Simulation summary

trigonal Pd3AgCu2Au2In4 in P3m1, trigonal
functional: SevenNet-0 (machine-learned potential)
remark: doubtful: the cell and its end members may not have kept one structure
mixing energy relative to Pd3AgCu4In4 and Pd3AgAu4In4 in the P3m1 structure: -3.493 meV/atom